DFT results

At the HSE06 on r2SCAN geometries level, InGaZnO₄ (space group R3m) doped with 1.4×10²¹ cm⁻³ Ta on 11.1% of the Zn sites (crystal with separate Ga and Zn layers, neutral dopants in a periodic supercell, undoped r2SCAN lattice parameters, C_s site symmetry, without SOC) (remark: not checked against measurements; another form is close in energy, and other methods may prefer it) shows a centroid of the second-lowest majority-spin Ta d band in the conduction band, measured from the valence band maximum of 5.79 eV, a bottom of the second-lowest Ta d level in the conduction band in the majority-spin channel, referenced to the valence band maximum of 5.55 eV, an upper band edge of the 2nd-lowest Ta d level (majority spin) in the CB above the VB edge of 5.92 eV, an occupation of the second-lowest majority-spin Ta d level in the CB of 0.0 % and a Ta weight of the second-lowest majority-spin Ta d level in the CB of 54 %.